Calculated properties

Q: What does PET-OMat-S (machine-learned potential) give for Pb7SnTe8 [Fm-3m]?
A: The ΔEf is -0.40 eV/atom.

Q: What does HSE12 give for BaPt3 [R-3m] (remark: doubtful)?
A: The density of electronic states g(E) within roughly 0.2 eV on either side of the Fermi level is 0.270 states/eV per atom and the mean carrier speed at the Fermi energy is 8.823 10⁵ m/s.